First-principles data

the reaction HCO* → CO* + H* on Al-terminated Ni2Al3(10-11) was studied in harmonic transition-state theory on optB88-vdW//rev-vdW-DF2 (remark: the same calculation in rev-vdW-DF2 missed its lab check on barriers; a much lower path may exist), where its log10 of the forward rate constant in s⁻¹ (200 °C) equals -3.1, its log10 of the forward rate constant in s⁻¹ (300 °C) equals 0.1, its log10 of the forward rate constant in s⁻¹ (400 °C) equals 2.3 and its log10 of the backward rate constant in s⁻¹ (300 °C, per site at unit coverages) equals 7.2.

the reaction Al(CH3CH(CH2)CH3)3* → Al(CH3CH(CH2)CH3)2* + CH3CH(CH2)CH3* on Al/Ni-terminated NiAl(110) precovered with 1.8 acac per nm² (1.64 nm² cell, acac: acetylacetonate) was studied in harmonic transition-state theory on optB88-vdW//rev-vdW-DF2 (remark: the same calculation in rev-vdW-DF2 missed its lab check on clean surfaces' barriers; may be too fast, as any rise to the separated fragments isn't counted), where its log10 of the forward rate constant in s⁻¹ (200 °C) equals 10.2, its log10 of the forward rate constant in s⁻¹ (300 °C) equals 10.7, its log10 of the forward rate constant in s⁻¹ (400 °C) equals 11.0 and its log10 of the reaction probability per collision from the gas (300 °C, if the layer doesn't block it) equals 0.0.

the reaction Ni(CH2CHCH2)2* → Ni(CH2CHCH2)(CH2CHCH)* + H* on Ni/Si-terminated NiSi(111) precovered with 2.6 H per nm² (1.16 nm² cell) was studied in harmonic transition-state theory on r2SCAN+rVV10//rev-vdW-DF2 (remark: the same calculation in rev-vdW-DF2 missed its lab check on clean surfaces' barriers; the layer rearranges into a higher form than its reference, and a lower one may exist; may be too fast, as any rise to the separated fragments isn't counted), where its log10 of the forward rate constant in s⁻¹ (200 °C) equals 5.7, its log10 of the forward rate constant in s⁻¹ (300 °C) equals 6.9, its log10 of the forward rate constant in s⁻¹ (400 °C) equals 7.8 and its log10 of the reaction probability per collision from the gas (300 °C, if the layer doesn't block it) equals 0.0.

the reaction SiH3Cl* → SiH3* + Cl* on Si-terminated tetragonal MoSi2(112) precovered with 9.7 CO per nm² (1.24 nm² cell) was studied in harmonic transition-state theory on rev-vdW-DF2 (remark: this method missed its lab check on clean surfaces' barriers; the surface itself rearranges; the layer rearranges into a lower form than its reference; an adsorbed state may be short-lived; the layer has a lower arrangement that the search missed; counts from the reactant's rearranged layer; the top may be too high, as its layer is in a higher form than the reactant's; may include a further rebuilding of the surface; only an estimate, as no saddle converged), where its log10 of the forward rate constant in s⁻¹ (200 °C) equals -8.9, its log10 of the forward rate constant in s⁻¹ (300 °C) equals -5.5 and its log10 of the forward rate constant in s⁻¹ (400 °C) equals -3.0.

Within harmonic transition-state theory on RPBE//rev-vdW-DF2, the reaction Ir(cyclo[CCHCHCHCH])* → Ir* + cyclo[CCHCHCHCH]* on Ir(100) (remark: an adsorbate's ring lies on the surface, and has nearly left its metal) is found to have a log10 of the forward rate constant in s⁻¹ (200 °C) of 7.9, a log10 of the forward rate constant in s⁻¹ (300 °C) of 8.8 and a log10 of the forward rate constant in s⁻¹ (400 °C) of 9.4.

Within harmonic transition-state theory on optB88-vdW//rev-vdW-DF2, the dissociation step MoN(PF₃)₂(ad) → MoN(PF₃)(ad) + PF₃(ad) on β-Mo₂N(001) with mixed Mo/N termination (remark: the same calculation in rev-vdW-DF2 missed its lab check on barriers; the barrier may be too low, as DFT didn't follow the whole path; an earlier saddle may be higher) is found to have a log10 of the forward rate constant in s⁻¹ (200 °C) of 3.9, a log10 of the forward rate constant in s⁻¹ (300 °C) of 5.5 and a log10 of the forward rate constant in s⁻¹ (400 °C) of 6.6.

Within harmonic transition-state theory on r2SCAN+rVV10//rev-vdW-DF2, the reaction Ta(NH3)Cp2* → Ta(NH2)Cp2* + H* on N-terminated ε-TaN(10-11) (remark: the same calculation in rev-vdW-DF2 missed its lab check on barriers) is found to have a log10 of the forward rate constant in s⁻¹ (200 °C) of 5.6, a log10 of the forward rate constant in s⁻¹ (300 °C) of 6.8, a log10 of the forward rate constant in s⁻¹ (400 °C) of 7.7 and a log10 of the backward rate constant in s⁻¹ (300 °C, per site at unit coverages) of -3.6.

Within harmonic transition-state theory on optB88-vdW//rev-vdW-DF2, the reaction MoO2Br2* → MoOBr2* + O* on Mo(321) precovered with 7.2 CO per nm² (1.11 nm² cell) (remark: the same calculation in rev-vdW-DF2 missed its lab check on clean surfaces' barriers; the layer rearranges into a higher form than its reference, and a lower one may exist; it may split as it lands; may be too fast, as any rise to the separated fragments isn't counted) is found to have a log10 of the forward rate constant in s⁻¹ (200 °C) of 6.2, a log10 of the forward rate constant in s⁻¹ (300 °C) of 7.4 and a log10 of the forward rate constant in s⁻¹ (400 °C) of 8.3.

the reaction H2* → 2 H* on Al-terminated RuAl(100) precovered with 3.7 N(CH3)2 per nm² (1.07 nm² of surface per periodic cell) was studied in harmonic transition-state theory on rev-vdW-DF2 (remark: this method missed its lab check on clean surfaces' barriers; the layer rearranges into a lower form than its reference; the layer has a lower arrangement that the search missed; counts from the reactant's rearranged layer), where its log10 of the forward rate constant in s⁻¹ (200 °C) equals 0.5, its log10 of the forward rate constant in s⁻¹ (300 °C) equals 2.0 and its log10 of the forward rate constant in s⁻¹ (400 °C) equals 3.1.

the reaction Rh(EtCp)(cod)* → Rh(cod)* + (EtCp)* on Rh(111) precovered with 7.6 O per nm² (1.57 nm² cell, cod: 1,5-cyclooctadiene) was studied in harmonic transition-state theory on optB88-vdW//rev-vdW-DF2 (remark: the same calculation in rev-vdW-DF2 missed its lab check on clean surfaces' barriers; includes a transfer of charge that depends on the cell, and is probably overstated; the layer has a lower arrangement that the search missed; the layer rearranges into a higher form than its reference, and a lower one may exist; the search may have missed a lower arrangement of the layer; the saddle is mainly another motion than the bond's breaking; may be too fast, as any rise to the separated fragments isn't counted), where its log10 of the forward rate constant in s⁻¹ (200 °C) equals -2.7, its log10 of the forward rate constant in s⁻¹ (300 °C) equals -0.2 and its log10 of the forward rate constant in s⁻¹ (400 °C) equals 1.6.

Within harmonic transition-state theory on RPBE//rev-vdW-DF2, the elementary step CO₂* → CO* + O* on D0₂₃-type ZrAl₃(110) with Al termination is found to have a log10 of the forward rate constant in s⁻¹ (200 °C) of 9.5, a log10 of the forward rate constant in s⁻¹ (300 °C) of 10.1, a log10 of the forward rate constant in s⁻¹ (400 °C) of 10.5, a log10 of the backward rate constant in s⁻¹ (300 °C, per site at unit coverages) of -0.8 and a log10 of the reaction probability per collision from the gas (300 °C) of -4.3.

Within harmonic transition-state theory on RPBE//rev-vdW-DF2, the reaction TiCpCl3* → TiCl3* + (Cp)* on Si-terminated C54-TiSi2(111) precovered with 3.7 N(CH3)2 per nm² (1.36 nm² of surface per periodic cell) (remark: the surface itself rearranges; the layer rearranges into a higher form than its reference, and a lower one may exist; a lower path may have been missed; only an estimate, as no saddle converged; may be too fast, as any rise to the separated fragments isn't counted; the reactant is unbound in this method, so this means little) is found to have a log10 of the forward rate constant in s⁻¹ (200 °C) of -30.5, a log10 of the forward rate constant in s⁻¹ (300 °C) of -22.9 and a log10 of the forward rate constant in s⁻¹ (400 °C) of -17.6.

the reaction AlCl₃* → AlCl₂* + Cl* on Al-terminated Al₃Ta(110) precovered with 8.6 Cl per nm² (1.4 nm² of surface per periodic cell) was studied in harmonic transition-state theory on optB88-vdW//rev-vdW-DF2 (remark: the same calculation in rev-vdW-DF2 missed its lab check on clean surfaces' barriers; the surface itself rearranges; the layer rearranges into a higher form than its reference, and a lower one may exist; an adsorbed state may be short-lived; the layer has a lower arrangement that the search missed; the barrier may be far too high, as the path may not begin at the reactant's lowest pose; may include a further rebuilding of the surface; no saddle, and the path may rise further; may be too fast, as any rise to the separated fragments isn't counted), where its log10 of the forward rate constant in s⁻¹ (200 °C) equals -4.4, its log10 of the forward rate constant in s⁻¹ (300 °C) equals -1.7 and its log10 of the forward rate constant in s⁻¹ (400 °C) equals 0.2.

the elementary reaction WOCl₄* → WCl₄* + O* on Si-terminated WSi₂(112) (tetragonal phase) at a preadsorbed Si coverage of 14.5 nm⁻² (1.24 nm² of surface per periodic cell) was studied in harmonic transition-state theory on RPBE//rev-vdW-DF2 (remark: the surface itself rearranges; the layer rearranges into a lower form than its reference; the barrier may be too high, as the path starts above the reactants' lowest state; the saddle has no imaginary mode on a rigid slab; the search may have missed a lower arrangement of the layer; further bonds break past the saddle), where its log10 of the forward rate constant in s⁻¹ (200 °C) equals 7.5, its log10 of the forward rate constant in s⁻¹ (300 °C) equals 8.5 and its log10 of the forward rate constant in s⁻¹ (400 °C) equals 9.1.

the reaction MoI₄* + H* -> MoI₃* + HI* on silicon-terminated Mo₃Si(110) precovered with 14.8 H/nm² (1.35 nm² of surface per periodic cell) was studied in harmonic transition-state theory on optB88-vdW//rev-vdW-DF2 (remark: the same calculation in rev-vdW-DF2 missed its lab check on clean surfaces' barriers; the layer rearranges into a higher form than its reference, and a lower one may exist; an adsorbed state may be short-lived; the barrier may be far too high, as the path may not begin at the reactant's lowest pose; only an estimate, as no saddle converged; may be too fast, as any rise to the separated fragments isn't counted), where its log10 of the forward rate constant in s⁻¹ (200 °C, per site at unit coverages) equals -12.2, its log10 of the forward rate constant in s⁻¹ (300 °C, per site at unit coverages) equals -7.6 and its log10 of the forward rate constant in s⁻¹ (400 °C, per site at unit coverages) equals -4.4.

the decomposition of surface-bound SiHF to surface-bound SiH and F on Si-terminated ZrSi₂(021) (c < a < b) was studied in harmonic transition-state theory on rev-vdW-DF2 (remark: this method missed its lab check on barriers; the barrier may be too low, as DFT didn't follow the whole path), where its log10 of the forward rate constant in s⁻¹ (200 °C) equals 7.4, its log10 of the forward rate constant in s⁻¹ (300 °C) equals 8.3, its log10 of the forward rate constant in s⁻¹ (400 °C) equals 8.9 and its log10 of the backward rate constant in s⁻¹ (300 °C, per site at unit coverages) equals 5.1.

Within harmonic transition-state theory on optB88-vdW//rev-vdW-DF2, the reaction TiO(CH3CH(CH3)O)2* → Ti(CH3CH(CH3)O)2* + O* on N/Ti-terminated TiN(100) (remark: the same calculation in rev-vdW-DF2 missed its lab check on barriers) is found to have a log10 of the forward rate constant in s⁻¹ (200 °C) of -13.7, a log10 of the forward rate constant in s⁻¹ (300 °C) of -9.0, a log10 of the forward rate constant in s⁻¹ (400 °C) of -5.6 and a log10 of the backward rate constant in s⁻¹ (300 °C, per site at unit coverages) of 5.8.

AlHCl(ads) → AlH(ads) + Cl(ads) on Al/Cu-terminated η2-CuAl(001) in the b < c < a axis setting was studied in harmonic transition-state theory on rev-vdW-DF2 (remark: this method missed its lab check on barriers; the saddle has no imaginary mode on a rigid slab), where its log10 of the forward rate constant in s⁻¹ (200 °C) equals 9.0, its log10 of the forward rate constant in s⁻¹ (300 °C) equals 9.5, its log10 of the forward rate constant in s⁻¹ (400 °C) equals 9.9 and its log10 of the backward rate constant in s⁻¹ (300 °C, per site at unit coverages) equals 8.6.

the reaction SiH3Cl* → SiH3* + Cl* on Si-terminated TaSi2(10-12) precovered with 7.9 CH3 per nm² (1.53 nm² cell) was studied in harmonic transition-state theory on RPBE//rev-vdW-DF2 (remark: the surface itself rearranges; an adsorbed state may be short-lived; it may split as it lands; the layer has a lower arrangement that the search missed; the barrier may be far too high, as the path may not begin at the reactant's lowest pose; the saddle has no imaginary mode on a rigid slab; further bonds break past the saddle; the reactant is unbound in this method, so this means little), where its log10 of the forward rate constant in s⁻¹ (200 °C) equals 1.7, its log10 of the forward rate constant in s⁻¹ (300 °C) equals 3.6 and its log10 of the forward rate constant in s⁻¹ (400 °C) equals 4.9.

the surface step AlH(CH₃)₂(ads) → AlH(CH₃)(ads) + CH₃(ads) on Al/Ir-terminated IrAl(110) with a preadsorbed PF₃ coverage of 2.9 nm⁻² (1.02 nm² of surface per periodic cell) was studied in harmonic transition-state theory on optB88-vdW//rev-vdW-DF2 (remark: the same calculation in rev-vdW-DF2 missed its lab check on clean surfaces' barriers; a bond is so stretched that an adsorbate may be little more than its pieces; the layer rearranges into a higher form than its reference, and a lower one may exist), where its log10 of the forward rate constant in s⁻¹ (200 °C) equals 8.0, its log10 of the forward rate constant in s⁻¹ (300 °C) equals 8.9, its log10 of the forward rate constant in s⁻¹ (400 °C) equals 9.5 and its log10 of the backward rate constant in s⁻¹ (300 °C, per site at unit coverages) equals 5.6.

Within harmonic transition-state theory on RPBE//rev-vdW-DF2, the reaction CH3* → CH2* + H* on Ru/Si-terminated CsCl-type RuSi(110) precovered with 8.2 CH3 per nm² (0.97 nm² of surface per periodic cell) (remark: the surface itself rearranges; the layer rearranges into a higher form than its reference, and a lower one may exist) is found to have a log10 of the forward rate constant in s⁻¹ (200 °C) of 9.3, a log10 of the forward rate constant in s⁻¹ (300 °C) of 9.9, a log10 of the forward rate constant in s⁻¹ (400 °C) of 10.3 and a log10 of the backward rate constant in s⁻¹ (300 °C, per site at unit coverages) of 9.1.

the reaction AlH(CH3)2* → Al(CH3)2* + H* on Al/Rh-terminated RhAl(110) precovered with 5.9 Cl per nm² (1.01 nm² cell) was studied in harmonic transition-state theory on optB88-vdW//rev-vdW-DF2 (remark: the same calculation in rev-vdW-DF2 missed its lab check on clean surfaces' barriers; a bond is so stretched that an adsorbate may be little more than its pieces; the layer rearranges into a higher form than its reference, and a lower one may exist; it may split as it lands), where its log10 of the forward rate constant in s⁻¹ (200 °C) equals 12.7, its log10 of the forward rate constant in s⁻¹ (300 °C) equals 12.8 and its log10 of the forward rate constant in s⁻¹ (400 °C) equals 12.8.

the reaction ScCp2Cl* + H* → ScCp2* + HCl* on Al/Sc-terminated Al3Sc(111) precovered with 10.3 H per nm² (2.03 nm² of surface per periodic cell) was studied in harmonic transition-state theory on RPBE//rev-vdW-DF2 (remark: the saddle has no imaginary mode on a rigid slab; may be too fast, as any rise to the separated fragments isn't counted), where its log10 of the forward rate constant in s⁻¹ (200 °C, per site at unit coverages) equals -5.2, its log10 of the forward rate constant in s⁻¹ (300 °C, per site at unit coverages) equals -2.1 and its log10 of the forward rate constant in s⁻¹ (400 °C, per site at unit coverages) equals 0.2.

Within harmonic transition-state theory on RPBE//rev-vdW-DF2, cyclo[C(CH₂)CHCHCHCH]* + * → cyclo[C(CH)CHCHCHCH]* + H* on HfN(100) (Hf/N-terminated) is found to have a log10 of the forward rate constant in s⁻¹ (200 °C) of -5.5, a log10 of the forward rate constant in s⁻¹ (300 °C) of -2.3, a log10 of the forward rate constant in s⁻¹ (400 °C) of -0.1, a log10 of the backward rate constant in s⁻¹ (300 °C, per site at unit coverages) of 4.1 and a log10 of the reaction probability per collision from the gas (300 °C) of -2.5.